Calculated properties

Formula  Space group  Theory  Phonon-limited resistivity at 300 K along the best direction [μΩ cm]  Ratio of the highest to the lowest resistivity by direction  Phonon-limited resistivity at 77 K by Ziman's formula [μΩ cm]  Rise of the phonon-limited resistivity with temperature at 300 K [% per K]  Drude lifetime of the electrons at 300 K [fs]  Plasma energy in PBEsol [eV]
As3Te4  No. 166  PBEsol  24.68  1.68  6.09  0.343  3.5  7.00